DFT results

PBEsol gives In2AsSb in P4/nmm a bulk modulus B_0 of 43 GPa.
PBEsol gives WIr2Rh in Cmcm a bulk modulus B_0 of 365 GPa.
PBEsol gives Mg2SeTe in P3m1 a bulk modulus B_0 of 41 GPa.
PET-OMat-S (machine-learned potential) predicts that BeHg3S2Te2 in R3m has a bulk modulus B_0 of 42 GPa.